First-principles data

wurtzite AlN (space group P63mc), Zr on Al's site next to a vacancy of Al, charge 0, spin 1, about Cs symmetry, nucleus: N with 3 Al at 1.87 to 1.89 Å, with the most spin, mean of 2 alike by DD-PBE0 on HSE06 geometries → ¹⁴N isotropic hyperfine coupling constant 14.0 MHz, ¹⁴N anisotropic hyperfine constant b (A∥ = a + 2b) 18.9 MHz, ¹⁴N quadrupole coupling constant e²qQ/h 5.59 MHz, spin density integrated over the atom's Voronoi cell 0.841 electrons